Calculations on the cesium potassium rhodium chloride Cs₂KRhCl₆ (Fm-3m) with the Bethe-Salpeter equation (on r2SCAN's bands) yield an Eb^BSE (lowest singlet exciton) of 2.415 eV and a ΔEST of 424.3 meV. With the Bethe-Salpeter equation (on r2SCAN's bands), we obtain for Ga₂Hg₃S₂Br₄ (Pnnm) an Eb^BSE (lowest singlet exciton) of 0.323 eV, an energy of the first bright exciton relative to the lowest singlet exciton of 0.000 meV, an E(first non-dark singlet) − E(S1) of 0.000 meV and a ΔEST of 564.5 meV. Calculations on HgBrF (P-3m1) with the Bethe-Salpeter equation (on r2SCAN's bands) yield an Eb^BSE (lowest singlet exciton) of 0.888 eV, an energy of the first bright exciton relative to the lowest singlet exciton of 0.000 meV, a total oscillator strength per unit volume of the lowest-energy bright exciton of 0.22 per nm³, an oscillator strength f of the lowest-energy bright exciton, maximized over light polarization of 0.3 per nm³ and a ΔEST of 345.9 meV. With the Bethe-Salpeter equation (on r2SCAN's bands), we obtain for B₂As₄O₉ (P6₃) (gap: G0W0) an Eb^BSE (lowest singlet exciton) of 1.070 eV, an energy of the first bright exciton relative to the lowest singlet exciton of 182 meV, an E(first non-dark singlet) − E(S1) of 182 meV, a total oscillator strength per unit volume of the lowest-energy bright exciton of 3.14 per nm³, an oscillator strength f of the lowest-energy bright exciton, maximized over light polarization of 4.7 per nm³ and a ΔEST of 558.9 meV.